Simulation summary

zinc-blende GeSi, Mg$_{\mathrm{Si}}$, ordered host lattice, charge-neutral defect with 2 unpaired electron spins, N$_{defect}$ = 1 x 10^20 cm^-3 by HSE06 (partly with r²SCAN force constants) + T-matrix and Boltzmann transport (remark: the same calculation in r2SCAN missed its lab check; leaves out scattering by the defect's spin or reorientation; the change in the bonds probably reaches beyond the atoms calculated; rough, as its electronic state depends on the k-points; the real, disordered material conducts heat much less well) -> lattice thermal conductivity at 200 K 58.6 W/(m K), lattice thermal conductivity at 400 K 35.1 W/(m K), lattice thermal conductivity at 600 K 26.9 W/(m K)
diamond cubic Si [Fd-3m], interstitial Cu, neutral, 1 unpaired electron, 1e20 defects/cm³ by HSE06 (partly with r²SCAN force constants) + T-matrix and Boltzmann transport (remark: the same calculation in r2SCAN missed its lab check; leaves out scattering by the defect's spin or reorientation) -> lattice thermal conductivity at 200 K 119 W/(m K), lattice thermal conductivity at 400 K 66.8 W/(m K), lattice thermal conductivity at 600 K 47.3 W/(m K)
β-Ga$_{2}$O$_{3}$, Sr$_{\mathrm{Ga}}$, octahedral Ga site, -1 charge state, free-carrier scattering neglected, defect concentration 1×10²⁰ cm⁻³, directionally averaged by r²SCAN + T-matrix and Boltzmann transport (remark: this method missed its lab check on dopants that give free carriers; the defect's scattering is probably a little low) -> lattice thermal conductivity at 200 K 20.8 W/(m K), lattice thermal conductivity at 400 K 10.7 W/(m K), lattice thermal conductivity at 600 K 7.37 W/(m K)
AlSb [F-43m], Fe on Al's site, neutral, 5 unpaired electrons, 1e20 defects/cm³ by r²SCAN + T-matrix and Boltzmann transport (remark: this method missed its lab check; leaves out scattering by the defect's spin or reorientation) -> lattice thermal conductivity at 200 K 51.2 W/(m K), lattice thermal conductivity at 400 K 28.5 W/(m K), lattice thermal conductivity at 600 K 19.3 W/(m K)
zinc-blende BP [F-43m], Mo on B's site, neutral, 1 unpaired electron, 1e20 defects/cm³ by HSE06 (partly with r²SCAN force constants) + T-matrix and Boltzmann transport (remark: the same calculation in r2SCAN missed its lab check; leaves out scattering by the defect's spin or reorientation; rough, as its electronic state depends on the k-points; the force constants are rough) -> lattice thermal conductivity at 200 K 203 W/(m K), lattice thermal conductivity at 400 K 112 W/(m K), lattice thermal conductivity at 600 K 83.9 W/(m K)
AlAs, P$_{\mathrm{i}}$, 1×10²⁰ cm⁻³ of defects in the -1 charge state, neglecting phonon-carrier scattering by PBEsol (partly with r²SCAN force constants) + T-matrix and Boltzmann transport (remark: the same calculation in r2SCAN missed its lab check on dopants that give free carriers; the defect's scattering is probably a little low; from a small supercell, whose images affect the defect strongly) -> lattice thermal conductivity at 200 K 32.7 W/(m K), lattice thermal conductivity at 400 K 20.1 W/(m K), lattice thermal conductivity at 600 K 14.8 W/(m K)
diamond (C), Ar$_{\mathrm{i}}$, neutral charge state, defect density 1×10²⁰ cm⁻³ by r²SCAN + T-matrix and Boltzmann transport (remark: this method missed its lab check) -> lattice thermal conductivity at 200 K 1160 W/(m K), lattice thermal conductivity at 400 K 464 W/(m K), lattice thermal conductivity at 600 K 382 W/(m K)
β-Si$_{3}$N$_{4}$ [P6$_{3}$/m], C$_{\mathrm{N}}$, C at the 2c N site on the threefold axis, relaxed off-centre, charge +1, free-carrier scattering excluded, defect density 1×10²⁰ cm⁻³, isotropic average by r²SCAN + T-matrix and Boltzmann transport (remark: this method missed its lab check on dopants that give free carriers; the defect's scattering is probably a little low; this method makes the pure crystal's conductivity far too high) -> lattice thermal conductivity at 200 K 229 W/(m K), lattice thermal conductivity at 400 K 103 W/(m K), lattice thermal conductivity at 600 K 66.8 W/(m K)
bixbyite In2O3 [Ia-3], interstitial Ni, charge +4, no free-carrier scattering, 1e20 defects/cm³ by HSE06 (partly with r²SCAN force constants) + T-matrix and Boltzmann transport (remark: the same calculation in r2SCAN missed its lab check on dopants that give free carriers; the defect's scattering is probably a little low) -> lattice thermal conductivity at 200 K 10.8 W/(m K), lattice thermal conductivity at 400 K 6.28 W/(m K), lattice thermal conductivity at 600 K 4.73 W/(m K)